Simulation summary

Langmuir–Hinshelwood step BH₃* + Cl* → BH₂* + HCl* on the (111) surface of Ir precovered with 7.8 Cl per nm², surface cell area 1.03 nm²
functional: optB88-vdW//rev-vdW-DF2
remark: the same calculation in rev-vdW-DF2 missed its lab check on clean surfaces' barriers; the layer rearranges into a higher form than its reference, and a lower one may exist; the search may have missed a lower arrangement of the layer; further bonds break past the saddle
activation energy relative to the separately adsorbed reactants: 0.94 eV

NiAl (Pm-3m), interstitial He, under 1 bar of He, if no compound forms
functional: RPBE on rescaled r²SCAN geometries
remark: not checked against measurements
log10 of the equilibrium concentration of dissolved He in atoms per host atom at 100 °C: -70.9
log10 of the equilibrium concentration of dissolved He in atoms per host atom at 400 °C: -41.7
log10 of the equilibrium concentration of dissolved He in atoms per host atom at 800 °C: -28.2

4H-silicon carbide (P6₃mc), Au incorporated on the Si sublattice, 4H polytype, charge -3, on the Si site with 4 C at 1.89 to 1.90 Å, atom: C with 3 Si at 1.80 Å and 1 Au at 2.18 Å, 2.2 Å from the defect
functional: HSE06 ΔSCF on r²SCAN geometries
remark: such values missed their lab check
C 1s binding energy shift with respect to the corresponding site in the pristine bulk: -2.25 eV
C 1s core-level shift with respect to the site-averaged pristine bulk value: -2.28 eV

β-Si3N4(0001) with 6.0 NH2 and 6.0 NH per nm², reaction N-GaEt2* + NH3 + NH3 → N-GaEt(NH2)* + C2H6 + NH3 (co-reactant's ligand exchange; following N-H* + GaEt3 → N-GaEt2* + C2H6; the grafted Ga is bonded to one N and one NH2 of the surface), 1.50 nm² cell
functional: HSE06-D3(BJ)//r²SCAN+rVV10 with a ωB97M-V cluster correction
remark: not checked against measurements
coadsorption energy of the two molecules before reaction (negative when bound): -0.77 eV
ΔE (separated reactants → adsorbed products, before desorption): -0.74 eV

Y- and F-doped o-Hf₀.₅Zr₀.₅O₂ (Pca2₁), Y on 3.12% of cation sites and F on 1.56% of anion sites, σ = 0, Zr₁₆Hf₁₅YO₆₃F SQS (one configuration), monodomain, direction 1 = longest axis, direction 3 = +P defined from the fluorite structure
functional: PBEsol
remark: not checked against measurements
piezoelectric stress constant e33: -1.40 C/m²
piezoelectric stress constant e31: -1.51 C/m²
piezoelectric stress constant e32: -1.56 C/m²
piezoelectric stress constant e15: -0.24 C/m²
piezoelectric stress constant e24: 0.72 C/m²

Al(C₂H₅)₂(acac) adsorbed on Al-terminated Ni₂Al₃(101̄1), acac: acetylacetonate
functional: detailed balance with unit sticking on rev-vdW-DF2
remark: this method missed its lab check on binding energies
log10 k_des(200 °C) in s⁻¹: -9.1
log10 k_des(300 °C) in s⁻¹: -3.9
log10 k_des(400 °C) in s⁻¹: -0.4

the gas-phase abstraction Ni(tmeda)Cl2 + F → Ni(CH3N(CH3)CH2CHN(CH3)CH3)Cl2 + HF, tmeda: tetramethylethylenediamine
functional: PBE0-D3(BJ)//ωB97X-D3(BJ)
remark: the same calculation in ωB97M-V missed its lab check on activation energies; spin-contaminated; part of the path wasn't followed, so the barrier may be higher
enthalpic barrier at 298 K from infinitely separated reactants along the doublet reaction path: -112.7 kJ mol⁻¹

Mn at the Σ3 (110) twist grain boundary in bcc Mo, substituting for Mo, 1.19 solute atoms per nm²
functional: r²SCAN + Landauer transport
remark: this method missed its lab check on pure metals' clean boundaries; the functionals differ widely on the added resistance; what a magnetic solute adds depends strongly on the functional; the functionals differ on the solute's moment; may not be converged
additional specific resistance due to the solute: 0.084 fΩ m²
ASR (area-specific resistance): 0.844 fΩ m²
R̄: 49.4 %
ballistic Landauer conductance per unit area: 0.5854 ×10¹⁵ S/m²

wurtzite aluminum nitride (P6₃mc), complex of Hf incorporated on the Al sublattice and Ti incorporated on the Al sublattice, charge +1, spin 1/2, about Cs symmetry, nucleus: Ti with 4 N at 1.94 to 2.08 Å, part of the defect and with the most spin
functional: HSE06
remark: transition-metal guests' couplings missed their lab check; much of the isotropic part may be the PAW potential's error; the orbital term is left out, and may be large
⁴⁷Ti Fermi contact term a_iso: 36.8 MHz

one N atom on free-standing 1H-MoS₂ monolayer doped with one O on an upper-face S site, landed via the lower side
functional: RPBE-D3(0) on r²SCAN+rVV10 geometries
net spin magnetic moment μs: 1 μB

single-layer NbOI₂ with the NbOI₂ structure, subjected to -1% biaxial strain, after structural optimization of a polar input geometry
functional: LDA
remark: not checked against measurements; it has no polar well
calculated band gap: 0.62 eV

pristine TiN(100), ordered monolayer of the carboxylic acid C12H25NO2 (R-COOH → RCOO* + ½ H2, R = 11-aminoundecyl), Γ = 3.74 molecules nm⁻², 1/cell
functional: rev-vdW-DF2
remark: this kind of calculation missed its lab check
monolayer thickness (top atom of the uncoated surface to top atom of the molecules, excluding H): 12.7 Å

ruthenium(IV) oxide (P4₂/mnm), bound N–vacancy pair, with the vacancy on the Ru site,
functional: PBEsol on rescaled r²SCAN geometries
remark: not checked against measurements; run without spin, though r2SCAN would give the crystal moments
log10 of the vacancy concentration per host atom required to trap 50% of the N at 100 °C: -36.1
log10 of the vacancy concentration per host atom required to trap 50% of the N at 400 °C: -19.9
log10 of the vacancy concentration per host atom required to trap 50% of the N at 800 °C: -12.3

amorphous In2O3, O atom (bonded to 4 In at 2.12 to 2.27 Å), defect-free, quenched sample 5
functional: r²SCAN with semicore states
remark: such values missed their lab check; a learned potential made the glass
C_Q(¹⁷O): -1.40 MHz

reaction Si(CH3)2(OCH(CH2N(CH3)2)(CH3))* → Si(CH3)(OCH(CH2N(CH3)2)(CH3))* + CH3* on Ni(111)
functional: harmonic transition-state theory on RPBE//rev-vdW-DF2
log10(kf/s⁻¹) at 200 °C: 5.3
log10(kf/s⁻¹) at 300 °C: 6.6
log10(kf/s⁻¹) at 400 °C: 7.5
log10(k_rev/s⁻¹) at 300 °C, per site at unit coverages: 6.0

Si2CN4 (Aea2), Sr on C's site
functional: HSE06
remark: this charge state isn't settled
distance between Sr and its nearest neighbor C in the +4 charge state: 2.62 Å
Sr dopant offset from the lattice site at q = +4: 3.09 Å
distance between Sr and its nearest neighbor C in the +3 charge state: 2.62 Å
Sr dopant offset from the lattice site at q = +3: 2.56 Å
distance between Sr and its nearest neighbor N in the +2 charge state: 2.58 Å
Sr dopant offset from the lattice site at q = +2: 2.36 Å

β-Ga2O3 (C2/m), Re on Ga's site, charge +3, spin 1/2, on the Ga site with 6 O at a mean 2.00 Å, about Cs symmetry, nucleus: O with 1 Re at 1.89 Å and 2 Ga at 1.96 Å, 1.89 Å from the atom with the most spin
functional: r²SCAN on HSE06 geometries
electric quadrupole interaction constant eQV_zz/h of O-17: 3.28 MHz
integrated spin magnetization in the atom's Voronoi volume: -0.013 electrons

rock-salt AlN co-doped with 6.25 at.% Mg and 2.08 at.% W (cation basis), no applied stress, one SQS realization with cell contents Al₄₄Mg₃WN₄₈
functional: r²SCAN+rVV10
effective coordination number around Al: 5.9
average length of bonds to Al: 2.023 Å
effective coordination number around Mg: 6.0
average length of bonds to Mg: 2.103 Å
effective coordination number around W: 5.9
average length of bonds to W: 2.008 Å

clean Ge(100)-p(2×2) buckled-dimer surface after addition of 0.8 HBr per nm², recoil ejection of GeBr from the surface, whole GeBr group kicked along the outward surface normal, 3 Ge–Ge bonds to the surface, group's Ge atom 2.23 Å below the topmost atom, 1.28 nm² cell, 0 K
functional: r²SCAN
remark: Bader's method divides the host's own bonds unreliably
initial Bader charge of the Ge recoil atom: 0.33 e
average Bader charge on the bonded Ge neighbours prior to recoil: 0.09 e

amorphous indium gallium oxide with an atomic In:Ga ratio of 2:1, O atom (bonded to 2 In and 1 Ga; 2.80 Å from the defect) at an O vacancy holding one H (charge +1; as H on metal; the missing O was bonded to 2 In and 1 Ga; nearest metals Ga at 1.9 Å, In at 2.3 Å, In at 2.6 Å, In at 3.2 Å and In at 3.4 Å)
functional: HSE06 on r²SCAN geometries
remark: such values missed their lab check; a learned potential made the glass
C_Q(¹⁷O): 6.71 MHz

antipolar orthorhombic Pbca Hf₀.₅Zr₀.₅O₂ with cation fractions of 3.12% strontium and 3.12% tungsten, no applied stress, one SQS realization with cell contents Hf₁₅Zr₁₅SrWO₆₄
functional: r²SCAN
remark: not checked against measurements
shortest edge length of the pseudo-cubic unit cell: 5.039 Å
bpc (apc ≤ bpc ≤ cpc): 5.095 Å
length of the longest pseudocubic cell edge: 5.255 Å

diamond cubic silicon, complex of substitutional C and Fe at an interstitial site, total magnetization (μB): 3 for q = +1, 2 for q = 0, metastable minimum for q = 0
functional: HSE06
remark: the pair isn't bound at some charges; such values missed their lab check
emission bandwidth at 0 K for hole capture by a center of charge 0: 0.12 eV

amorphous In-Ga oxide (In:Ga = 1:1), Ga atom (bonded to 5 O at 1.86 to 2.08 Å) (the higher in coupling of 2 such), defect-free, quenched sample 6
functional: LAK on r²SCAN geometries
remark: such values missed their lab check; a learned potential made the glass
⁷¹Ga quadrupolar coupling constant C_Q: 24.8 MHz

ordered Ga₀.₈₇₅Al₀.₁₂₅As (F4̄3m), Ag at an interstitial site, atomically ordered alloy
functional: HSE06 + a hydrogenic model with r²SCAN's band mass
remark: a lower state may be missing; spin-orbit coupling matters here, and is left out; less sure for a partly filled d or f shell; this method missed its lab check
(0/+) donor level above the valence band: 1.48 eV
(0/+) donor level below the conduction band: 0.00 eV

CoCl2(10-14), reaction Co* + 2 Cl* + N2H4(g) → Co vacancy + CoCl2(N2H4)(g) at a top Co atom (originally bonded to 5 Cl), 1.49 nm² cell
functional: RPBE//r²SCAN+rVV10
remark: not checked against measurements
total reaction energy per atom removed: -0.04 eV

amorphous HfO2 with 6.7 F per nm², F atom (bonded to Si) of intact adsorbed SiF4, coverage 0.84 per nm²
functional: r²SCAN on r²SCAN+rVV10 geometries
remark: one small patch, and a learned potential made the glass; the surface is metastable, as it has a lower form; a bond of the surface opens
net Bader charge of the fluorine atom in the ground state: -0.82 e
final-state partial charge on F from Bader analysis, including the charge of the core hole: 0.01 e
Bader electrons gained by the adsorbate upon core-hole creation (overestimates the charge transfer): 0.17

wet-etch step hydrolysing the Ge-H bond of GeH(SiH₃)₂-H (SiGe cluster model) with water and assisting H₃PO₄, extra explicit H2O: 3, etchant: 1 mol/L, pathway: direct, no adduct
functional: PBE0-D3(BJ)/SMD//B3LYP-D4
remark: this method missed its lab check; ωB97M-V's barriers for Ge and SiGe are far above those from measured etch rates
activation free energy at 25 °C (largest rise from the reactants or any earlier minimum): 146.4 kJ mol⁻¹
log10 of the per-bond transition state theory rate in s⁻¹ at 25 °C in 1 M etchant: -12.9

gaseous GeH3(OSiMe3), name: (trimethylsiloxy)germane
functional: CCSD(T)//ωB97X-D3(BJ)
remark: not checked against measurements
first vertical ionization energy: 10.10 eV
AIE: 9.16 eV

ZrO₂:Mg,W (6.25 and 6.25 cat%, respectively) in the monoclinic P21/c phase, no applied stress, one SQS realization with cell contents Zr₂₈Mg₂W₂O₆₄
functional: r²SCAN
remark: not checked against measurements
shortest edge length of the pseudo-cubic unit cell: 5.134 Å
bpc (apc ≤ bpc ≤ cpc): 5.195 Å
length of the longest pseudocubic cell edge: 5.317 Å

LaF3(0001), reaction La(CF3COO)* + 2 F* → La vacancy + LaF2(CF3COO)(g) at a top La atom (originally bonded to 9 F), 1.33 nm² cell
functional: rev-vdW-DF2//r²SCAN+rVV10
remark: not checked against measurements
desorption energy (E_des) of the etch product: 5.25 eV

GaN(101̄0) with coadsorbed OH and H, one on each first-layer Ga and N atom, respectively, N atom (in C8H25HfN4; bonded to H, 2 C and Hf) of reacted Hf(NMe2)4 (split into C6H18HfN3 (on O) and C2H7N (with H from the slab, with no bond to the surface)), adsorbed at a surface density of 1.01 × 10¹⁴ per cm²
functional: PBEsol ΔSCF on r²SCAN+rVV10 geometries
remark: not checked against measurements; other products may be lower
N 1s CLS vs. the N site with one Hf and 2 C as bonded neighbours in gas-phase TDMAHf: 1.32 eV

amorphous InGaZnO₄ with a surface OH density of 6.9 nm⁻², band of the O-H stretch of hydrogen-bonded OH bonded to Ga and In (one mode per cell) at the reacting site after the step O-H* + O-MoO2Cl* → (O)2MoO2* + HCl (earlier: MoO2Cl2 binds at O-H and loses Cl as HCl), cell area 1.2 nm²
functional: rev-vdW-DF2
remark: not checked against measurements; one small patch, and a learned potential made the glass; the product may have lower forms
per-cell infrared absorption intensity for light polarized normal to the surface: 46 km/mol